First-principles data

amorphous Si2N2O with 1.7 NH2, 3.4 OH and 3.4 NH per nm², reaction NH2* + H2S → SH* + NH3 (surface group's replacement), 1.18 nm² cell by r²SCAN+rVV10 (remark: one patch of a glass that a learned potential made) → Hirshfeld charge of the reacting N atom (at the transition state) -0.12 e, Hirshfeld charge of the reacting S atom (at the transition state) -0.28 e, Hirshfeld charge of the reacting H atom (at the transition state) 0.12 e